DFT results

Formula; Symmetry; Method; Remark; Volume [A^3/atom]
Y₂Sc₂GeBiTe₂; P2/m, monoclinic; r2SCAN+SOC; -; 27.3
Ta₄Ru₂NiPdSn₄; I4̄, tetragonal; r2SCAN+rVV10; -; 19.0
K₅PtAgO₂; P4/mmm, tetragonal; r2SCAN; -; 29.0
ZrNbGa; P4/nmm, tetragonal; r2SCAN+D3(BJ)-ATM; -; 18.7
TiNb2Mo6; P-31m; PBEsol; -; 15.7
Ti₂Rh₈Zn₃InGa₂; I4/mmm, tetragonal; PBEsol; -; 13.8
ZrAgZn₂; Cmcm, orthorhombic; r2SCAN; -; 17.0
In₂Al₂Se₃S; Cm, monoclinic; r2SCAN; -; 28.5
Sn₃WSe₈; P3̄m1, trigonal; rVV10; -; 26.2
CeSb; Fm3̄m, cubic; PBEsol; -; 30.7
RbNaPtC₆N₆; P312, trigonal; PBEsol; -; 19.8
HgIrCl₆; C2, monoclinic; rev-vdW-DF2; doubtful; 25.1
Cs₂RbGaF₆; Fm3̄m, cubic; PET-OMat-S (machine-learned potential); -; 20.3
PtSO4; Cmcm; PBEsol; -; 11.4
V₂OF₄; C2/c, monoclinic; PBEsol; -; 11.6
Ta₃TiV₆Cu₂; R3m, rhombohedral; PET-OMAD-S (machine-learned potential); -; 14.1